| crystal | space group | method | shear modulus [GPa] | tensile modulus [GPa] |
|---|---|---|---|---|
| Sc3SiSe2 | C2/c | r2SCAN meta-GGA | 57 | 140 |
| NiPd2Te2 | Ibam | r2SCAN meta-GGA | 27 | 74 |
| rock-salt barium monotelluride | Fm-3m | r2SCAN meta-GGA | 18 | 45 |
| Sb2TeSe2 | R-3m | r2SCAN+rVV10 | 21 | 53 |
| BaRuB | P4/nmm | r2SCAN meta-GGA | 17 | 43 |
| HfV2O6 | Pbcn | r2SCAN+U | 94 | 241 |
| Sr2CaBN3 | P4/mmm | r2SCAN meta-GGA | 27 | 73 |
| ZnBeGe2N4 | Pc | r2SCAN meta-GGA | 126 | 310 |
| CrVO4-type titanium(III) orthophosphate | Cmcm | r2SCAN meta-GGA | 64 | 160 |
| CaNbN2 | R-3m | r2SCAN meta-GGA | 147 | 357 |
| MgFeCo | Imma | r2SCAN meta-GGA | 66 | 165 |
| CrO(OH) | Pmn21 | r2SCAN+U | 115 | 286 |
| Cd4ZnSe5 | R3m | r2SCAN+rVV10 | 16 | 44 |
| Mg5ZnO6 | C2/m | r2SCAN meta-GGA | 122 | 295 |
| Bi3In3Se8 | R-3m | r2SCAN+rVV10 | 9 | 25 |
| NaMo6Se8 | R-3 | r2SCAN meta-GGA | 15 | 41 |
| bilayer Ruddlesden-Popper Sr3Mo2O7 | - | r2SCAN meta-GGA | 76 | 196 |
| TeSe3O | P1 | r2SCAN+rVV10 | 11 | 26 |
| Ba3Co2O9 | R-3c | r2SCAN meta-GGA | 38 | 98 |
| Th5AsS4 | Immm | r2SCAN meta-GGA | 42 | 112 |
| TiZn2Al | P4/mmm | r2SCAN meta-GGA | 82 | 198 |
| TaRu3 | Pm-3m | r2SCAN meta-GGA | 140 | 364 |
| Ti2WGa | P4/mmm | r2SCAN meta-GGA | 78 | 200 |
| Y2ReC2 | Pnma | r2SCAN meta-GGA | 77.5 | 193 |